First-principles data

LaMgPd4Zn2 in R-3m
functional: r²SCAN
average interband ε₂ between 800 and 2500 nm: 45

Rh$_3$AuGe$_4$ in Pm
functional: r²SCAN
average interband ε₂ between 800 and 2500 nm: 20

SmRh$_6$Ge$_4$ in P$\bar{6}$m2
functional: r²SCAN
average interband ε₂ between 800 and 2500 nm: 35

Hf$_4$GaPN$_2$ in P$\bar{6}$m2
functional: r²SCAN
average interband ε₂ between 800 and 2500 nm: 36

YPtCu in P$\bar{6}$m2
functional: r²SCAN
average interband ε₂ between 800 and 2500 nm: 29

HoPdTl in P$\bar{6}$2m
functional: r²SCAN
average interband ε₂ between 800 and 2500 nm: 30

WRh$_3$ in Pmmn
functional: r²SCAN
average interband ε₂ between 800 and 2500 nm: 54

V$_2$RhIr$_9$ in P4/mmm
functional: r²SCAN
average interband ε₂ between 800 and 2500 nm: 83

Nb2VRh9 in P4/mmm
functional: r²SCAN
average interband ε₂ between 800 and 2500 nm: 50

Hf$_2$AgIn$_3$ in P4/mmm
functional: r²SCAN
average interband ε₂ between 800 and 2500 nm: 28

NdGa6 in P4/nbm
functional: r²SCAN
average interband ε₂ between 800 and 2500 nm: 39

PdCu$_4$Au$_3$ in Pmma
functional: r²SCAN
average interband ε₂ between 800 and 2500 nm: 23